First-principles data

crystal & system & functional & remark & result \\
\hline
low-density a-InGaZnO$_4$ (ρ = 4.75 g/cm³) & Zn atom (bonded to 4 O at 1.89 to 2.32 Å), quenched, defect-free, sample ID 3 & LAK on r²SCAN geometries & such values missed their lab check; a learned potential made the glass & quadrupole coupling C_Q of ⁶⁷Zn 38.3 MHz \\
amorphous 1:3:6 indium-gallium-zinc oxide & Zn atom (bonded to 5 O; to 4 O without the defect; 2.38 Å from the defect) at interstitial H (charge -1; as a hydroxyl; nearest metals Zn at 2.4 Å, Zn at 2.4 Å, Zn at 2.6 Å, Ga at 2.7 Å and Ga at 2.8 Å) & LAK on r²SCAN geometries & such values missed their lab check; a learned potential made the glass; metals trap two of the electrons, and in HSE06 such forms are almost never as stable as charge +1; includes a lasting rearrangement of the glass & quadrupole coupling C_Q of ⁶⁷Zn -10.7 MHz \\
amorphous 5:1:3 indium-gallium-zinc oxide & Zn atom (bonded to 4 O at 1.96 to 2.13 Å), quenched, defect-free, sample ID 1 & HSE06 on r²SCAN geometries & such values missed their lab check; a learned potential made the glass; the sign means little, as η is near 1 & quadrupole coupling C_Q of ⁶⁷Zn 15.9 MHz \\
amorphous In-Zn oxide (In:Zn = 1:3) & Zn atom (neighbours O at 1.93, 1.98 and 2.00 Å; H at 1.69 Å; nearest metal Zn at 2.79 Å; 1.69 Å from the defect) at an O vacancy holding two H (charge +2; as one H on metal and a hydroxyl; the missing O was bonded to 1 In and 3 Zn; nearest metals Zn at 1.9 Å, Zn at 1.9 Å, In at 2.4 Å, Zn at 2.5 Å and Zn at 3.0 Å) & r²SCAN & such values missed their lab check; a learned potential made the glass; the sign means little, as η is near 1 & quadrupole coupling C_Q of ⁶⁷Zn -10.8 MHz; field-gradient asymmetry η 0.97 \\
amorphous In-Ga-Zn oxide (In:Ga:Zn = 2:1:1) & Zn atom (bonded to 4 O; 2.69 Å from the defect) at an O vacancy (charge 0; the missing O was bonded to 2 In and 2 Zn; nearest metals In at 1.3 Å, In at 1.8 Å, Zn at 2.3 Å, Zn at 2.7 Å and Ga at 3.5 Å) & HSE06 on r²SCAN geometries & such values missed their lab check; a learned potential made the glass; includes a lasting rearrangement of the glass & quadrupole coupling C_Q of ⁶⁷Zn 33.8 MHz \\
amorphous 5:1:6 indium-gallium-zinc oxide & Zn atom (bonded to 4 O at 1.89 to 2.07 Å), quenched, defect-free, sample ID 2 & r²SCAN & such values missed their lab check; a learned potential made the glass & quadrupole coupling C_Q of ⁶⁷Zn 34.2 MHz; field-gradient asymmetry η 0.67 \\
amorphous 1:1:2 indium-gallium-zinc oxide & Zn atom (bonded to 4 O; 3.04 Å from the defect) at interstitial H (charge -1; as H on metal; nearest metals In at 1.8 Å, In at 2.0 Å, In at 2.9 Å, Zn at 3.0 Å and Zn at 3.0 Å) & r²SCAN & such values missed their lab check; a learned potential made the glass; usually not the lowest form at this charge; includes a lasting rearrangement of the glass & quadrupole coupling C_Q of ⁶⁷Zn 29.3 MHz; field-gradient asymmetry η 0.83 \\
amorphous 4:1:1 indium-gallium-zinc oxide & Zn atom (bonded to 4 O; 3.36 Å from the defect) at interstitial H (charge -1; as H on metal; nearest metals In at 1.9 Å, In at 2.1 Å, In at 2.9 Å, In at 3.0 Å and Zn at 3.4 Å) & LAK on r²SCAN geometries & such values missed their lab check; a learned potential made the glass; usually not the lowest form at this charge & quadrupole coupling C_Q of ⁶⁷Zn 32.6 MHz \\
amorphous 2:1:2 indium-gallium-zinc oxide & Zn atom (bonded to 4 O; 3.60 Å from the defect) at an O vacancy holding one H (charge +1; as H on metal; the missing O was bonded to 2 In and 2 Zn; nearest metals In at 2.1 Å, In at 2.3 Å, Zn at 2.5 Å, Zn at 3.1 Å and In at 3.7 Å) & HSE06 on r²SCAN geometries & such values missed their lab check; a learned potential made the glass & quadrupole coupling C_Q of ⁶⁷Zn 21.2 MHz \\
amorphous In-Ga-Zn oxide (In:Ga:Zn = 1:1:4) & Zn atom (bonded to 4 O; 2.42 Å from the defect) at an O vacancy holding two H (charge 0; as two H on metals; the missing O was bonded to 1 In and 3 Zn; nearest metals Zn at 1.9 Å, Zn at 2.1 Å, Zn at 2.3 Å, In at 2.6 Å and Zn at 3.1 Å) & LAK on r²SCAN geometries & such values missed their lab check; a learned potential made the glass & quadrupole coupling C_Q of ⁶⁷Zn 23.1 MHz \\
Ga-Zn-O in the amorphous phase (Ga:Zn at. ratio 1:1) & Zn atom (bonded to 4 O at 1.92 to 2.32 Å), quenched, defect-free, sample ID 2 & HSE06 on r²SCAN geometries & such values missed their lab check; a learned potential made the glass & quadrupole coupling C_Q of ⁶⁷Zn 38.2 MHz \\
amorphous In-Zn oxide (In:Zn = 1:2) & Zn atom (bonded to 4 O; 3.51 Å from the defect) at an O vacancy holding two H (charge 0; as two H on metals; the missing O was bonded to 4 In; nearest metals In at 2.3 Å, In at 2.6 Å, In at 2.6 Å, In at 2.8 Å and Zn at 3.0 Å) & LAK on r²SCAN geometries & such values missed their lab check; a learned potential made the glass & quadrupole coupling C_Q of ⁶⁷Zn 33.0 MHz \\